Simulation summary

* low-density amorphous InGaZnO4 (5.53 g/cm³), H atom (neighbours In at 2.11 Å (which has 5 O); nearest O at 1.98 and 2.65 Å) at interstitial H (charge 0; as H on metal; nearest metals In at 2.1 Å, In at 2.7 Å, In at 2.8 Å, Zn at 3.0 Å and In at 3.4 Å): DFT (r2SCAN) (remark: a learned potential made the glass; this form is never the stable one in HSE06) Fermi contact term of the ¹H hyperfine interaction 985 MHz, ¹H A-tensor principal value (smallest by absolute value) 981 MHz, intermediate-magnitude principal value of the ¹H hyperfine tensor 985 MHz, largest-magnitude principal value of the ¹H hyperfine tensor 990 MHz